Computed values

We ran HSE06@PBE on In2GaAlO6 [P-6m2, hexagonal] (+2.25% uniaxial strain along [0001]) and found that its calculated band gap Eg is 3.37 eV.
We ran DFT-LDA on InGaO3 [R32, rhombohedral] and found that its heat of formation is -2.03 eV per atom.
We ran DFT (PBE) on an isolated sheet of VSnSe4 and found that its magnetic moment per atom is 0.16 μ_B/atom.
We ran GFN1-xTB (tight binding) on HfSi4C5 [Cm, monoclinic] and found that its Debye temperature from elastic constants is 614.6 K.
We ran PET-MAD-S 1.6 (machine-learned potential) on YAl3N4 [Pmmm, orthorhombic] and found that its heat of formation is -1.33 eV per atom.
We ran DFT (PBE) on Y2In3BP6 [Cm, monoclinic] and found that its volume per atom is 24.1 Å^3/atom.
When Ca2NBr (calcium nitride bromide) [R-3m, rhombohedral] (+1.5% biaxial strain in the (0001) plane) is calculated with DFT (PBEsol), the (0001) out-of-plane strain is -0.784 %.
We ran DFT (PBEsol) on Ni3Fe [R-3m] and found that its magnetic moment per atom is 1.06 μ_B/atom. In experiments on Ni3Fe (Cu3Au type, Pm-3m), the saturation moment per atom is 1.2 μB (ordered, approximate).